First-principles data

crystal, system, theory, remark, result
adsorbate-free Cu (111) facet, "Al atom (bonded to 3 C, and to 3 Cu of the surface) of intact adsorbed AlEt3, surface concentration Γ = 1.14 nm⁻²", r2SCAN+rVV10, -, smallest bond length d(Al–C) 2.00 Å; max. Al-C bond distance 2.18 Å; shortest Al–Cu bond length to the surface 2.53 Å; Al-Cu bond length to surface (max) 2.59 Å; height z (z = 0 at the top heavy atom of the adsorbate-free surface) 2.2 Å
bare (100)-oriented germanium surface with asymmetric dimers in a primitive (2×2) pattern, "Al atom (in C2H6Al; bonded to 2 C, and to Ge of the surface) of reacted AlMe3 (split into C2H6Al (on Ge) and CH3 (on Ge)), surface concentration Γ = 0.78 nm⁻²", r2SCAN+rVV10, other products may be lower, smallest bond length d(Al–C) 1.95 Å; max. Al-C bond distance 1.96 Å; bond length between adsorbate Al and surface Ge 2.44 Å; height z (z = 0 at the top heavy atom of the adsorbate-free surface) 1.3 Å
β-Si3N4 (0001) facet functionalized with NH2 at 6.0/nm² and NH at 6.0/nm², "Al atom (in C4H10Al; bonded to 2 C, and to 3 N of the surface) of the adsorbed product of the step N-H* + AlEt3 → N-AlEt2* + C2H6, surface concentration Γ = 0.67 nm⁻²", r2SCAN+rVV10, the product may have lower forms, smallest bond length d(Al–C) 2.00 Å; max. Al-C bond distance 2.02 Å; shortest Al–N bond length to the surface 1.91 Å; Al-N bond length to surface (max) 2.31 Å; height z (z = 0 at the top heavy atom of the adsorbate-free surface) 0.3 Å
amorphous SiO2 with 4.1 Si-CH3 per nm², "Al atom (bonded to 3 C, and to O of the surface) of intact adsorbed AlMe3, coverage 0.69 per nm²", r2SCAN+rVV10, "one small patch, and a learned potential made the glass; at best metastable, as a reacted form is lower", smallest bond length d(Al–C) 1.97 Å; max. Al-C bond distance 1.98 Å; bond length between adsorbate Al and surface O 2.11 Å; height z (z = 0 at the top heavy atom of the adsorbate-free surface) 0.6 Å